Within HSE06, Zn and Si co-doped wurtzite Al$_{0.75}$Sc$_{0.25}$N (8.33% and 8.33% of cation sites, respectively) (stress-free, one quasi-random Al28Sc12Si4Zn4N48 cell, single domain) (remark: not checked against measurements) is found to have an elastic tensor component C$_{11}$ of 324 GPa, an elastic tensor component C$_{12}$ of 145 GPa, an elastic tensor component C$_{13}$ of 126 GPa, an elastic tensor component C$_{33}$ of 253 GPa and an elastic tensor component C$_{44}$ of 101 GPa.
Within r²SCAN+rVV10, Zn and Hf co-doped wurtzite GaN (8.33% and 8.33% of cation sites, respectively) ((0001) film at 0% biaxial strain, one quasi-random Ga40Zn4Hf4N48 cell, single domain) (remark: not checked against measurements) is found to have an elastic tensor component C$_{11}$ of 330 GPa, an elastic tensor component C$_{12}$ of 139 GPa, an elastic tensor component C$_{13}$ of 109 GPa, an elastic tensor component C$_{33}$ of 336 GPa and an elastic tensor component C$_{44}$ of 86 GPa.